r²SCAN+rVV10 run on PtAsS4 (C2/m, #12) finished: rms displacement along one axis at 298 K (Pt) = 0.076 Å, rms displacement along one axis at 298 K (As) = 0.093 Å, rms displacement along one axis at 298 K (S) = 0.096 Å
r²SCAN and r²SCAN+rVV10 run on CdZnSe2 (P3m1, #156) (remark: signs depend on the cell's orientation) finished: Pockels coefficient (r33) = -3.90 pm/V, Pockels coefficient (r51) = 1.16 pm/V, Pockels coefficient (r13) = 0.96 pm/V, Pockels coefficient (r22) = -0.05 pm/V
r²SCAN+rVV10 run on Tl2TeS3 (Pnma, #62) finished: mean on site force constant (Tl) = 28 N/m, mean on site force constant (Te) = 184 N/m, mean on site force constant (S) = 80 N/m
r²SCAN+SOC run on Zr2RuPdSb2 (I-42d, #122) (remark: The undoped crystal's own electrons and holes change the coefficient by 10 μV/K or more up to 10¹⁹ per cm³ at 900 K, and the second set's often at heavier doping and lower temperature too. Those values hang on the gap, and on giving electrons and holes the same relaxation time. HSE06 gives these bands a gap of 1.14 eV) finished: undoped Seebeck coefficient (600 K) = -30 μV/K, undoped Seebeck coefficient (900 K) = -55 μV/K
r²SCAN+SOC run on Sr4RhTaO8 (Cmmm, #65), electrons finished: Seebeck coefficient at 600 K (doping 1e+18 per cm³) = -572 μV/K, Seebeck coefficient at 600 K (doping 1e+19 per cm³) = -374 μV/K, Seebeck coefficient at 600 K (doping 1e+20 per cm³) = -178 μV/K, Seebeck coefficient at 600 K (doping 1e+21 per cm³) = -60 μV/K
r²SCAN+U and HSE06 run on NaMoP2O7 (P21/c) finished: strongest infrared line = 1082 cm-1, strongest infrared line's intensity = 1448 km/mol, total infrared intensity = 8546 km/mol, highest polar longitudinal frequency = 1272 cm-1
HSE06+SOC run on MgS (R3m, #160), holes finished: Seebeck coefficient at 900 K (doping 1e+18 per cm³) = 826 μV/K, Seebeck coefficient at 900 K (doping 1e+19 per cm³) = 628 μV/K, Seebeck coefficient at 900 K (doping 1e+20 per cm³) = 431 μV/K, Seebeck coefficient at 900 K (doping 1e+21 per cm³) = 243 μV/K
r²SCAN+rVV10 run on C6H4CdN4S2 (P21/m, #11) finished: mean phonon frequency (Cd) = 103 cm-1, mean phonon frequency (C) = 819 cm-1, mean phonon frequency (N) = 627 cm-1, mean phonon frequency (H) = 1679 cm-1, mean phonon frequency (S) = 231 cm-1
r2SCAN run on LiRhS4 (P21/c) finished: mean on site force constant (Li) = 51 N/m, mean on site force constant (Rh) = 250 N/m, mean on site force constant (S) = 175 N/m
r2SCAN run on NaCaBe2(BO3)2F (Cc, #9) finished: electron Frohlich coupling = 3.10, electron polaron binding = 213 meV, electron polaron mass = 1.1 m_e, hole Frohlich coupling = 9.22, mean longitudinal polar phonon = 65 meV
r²SCAN+U run on La2ZnVO6 (P21/c) (remark: without LO-TO splitting) finished: highest zone-center phonon = 703 cm-1
HSE06+SOC run on BiGaTeO6 (P312, #149), electrons finished: Seebeck coefficient at 900 K (doping 1e+18 per cm³) = -624 μV/K, Seebeck coefficient at 900 K (doping 1e+19 per cm³) = -427 μV/K, Seebeck coefficient at 900 K (doping 1e+20 per cm³) = -239 μV/K, Seebeck coefficient at 900 K (doping 1e+21 per cm³) = -94 μV/K
r²SCAN+SOC run on Pd(NO3)2 (P21/c, #14), electrons (remark: The electrons are so heavy that they may hop rather than move in bands, which the calculation assumes) finished: Seebeck coefficient at 600 K (doping 1e+18 per cm³) = -836 μV/K, Seebeck coefficient at 600 K (doping 1e+19 per cm³) = -637 μV/K, Seebeck coefficient at 600 K (doping 1e+20 per cm³) = -438 μV/K, Seebeck coefficient at 600 K (doping 1e+21 per cm³) = -238 μV/K
r2SCAN run on Lu3(SeO3)4F (P63, #173), 300 K finished: cubic forces at classical thermal displacements percent of harmonic = 15, four phonon percent of heat carrying phonons scattering = 28, tunnelling percent of conductivity = 27
r2SCAN run on CaMg3O4 (Pmmm, #47), 300 K finished: lattice thermal conductivity (a) = 14 W/(m K), lattice thermal conductivity (b) = 9.4 W/(m K), lattice thermal conductivity (c) = 8.5 W/(m K)
HSE06+SOC run on GeAs2 (Pbam, #55), electrons finished: Seebeck coefficient at 600 K (doping 1e+18 per cm³) = -535 μV/K, Seebeck coefficient at 600 K (doping 1e+19 per cm³) = -344 μV/K, Seebeck coefficient at 600 K (doping 1e+20 per cm³) = -187 μV/K, Seebeck coefficient at 600 K (doping 1e+21 per cm³) = -81 μV/K
PBEsol run on ScCrRh4Al2 (P4/mmm, #123) finished: current weighted mean free path at 300 K = 6.1 nm, size of the currents spin polarisation = 0.0 %
r2SCAN run on Ir2ZrIn (I4/mmm, #139) finished: superconducting temperature at other mu star (0.10) = 0.00 K, superconducting temperature at other mu star (0.16) = 0.00 K
r²SCAN+SOC run on InSiSe3 (P-31m, #162) finished: undoped conductivity over relaxation time (900 K) = 0.0038 ×10¹⁸ per Ω m s
r2SCAN run on gamma-Ti3O5 (C2/c, #15), O 1s core level, reference: IrO2, in space group 136 finished: binding energy from the Fermi level = 530.53 eV, binding energy shift = 0.53 eV, initial state part of the shift = -0.01 eV, screening part of the shift = 0.54 eV
HSE06+SOC run on Li2Ti3O7 (P21/m, #11), holes (remark: The holes are so heavy that they may hop rather than move in bands, which the calculation assumes) finished: Seebeck coefficient at 900 K (doping 1e+18 per cm³) = 864 μV/K, Seebeck coefficient at 900 K (doping 1e+19 per cm³) = 666 μV/K, Seebeck coefficient at 900 K (doping 1e+20 per cm³) = 467 μV/K, Seebeck coefficient at 900 K (doping 1e+21 per cm³) = 270 μV/K
HSE06+SOC run on 1:2 ordered perovskite Ba3CaTa2O9, electrons finished: highest power factor over relaxation time (300 K) = 15 ×10¹⁰ W/(m K² s), highest power factor over relaxation time (600 K) = 43 ×10¹⁰ W/(m K² s), highest power factor over relaxation time (900 K) = 67 ×10¹⁰ W/(m K² s)
r²SCAN+rVV10 run on Cu2BeGeTe4 (I-4), at 600 K finished: cubic forces at classical thermal displacements percent of harmonic = 29, four phonon percent of heat carrying phonons scattering = 23, tunnelling percent of conductivity = 2
r2SCAN run on SrCaMgBi2 (Cmc21, #36) (remark: signs depend on the cell's orientation) finished: second-harmonic coefficient (d33) = -37.6 pm/V, second-harmonic coefficient (d31) = -25.8 pm/V, second-harmonic coefficient (d32) = 20.4 pm/V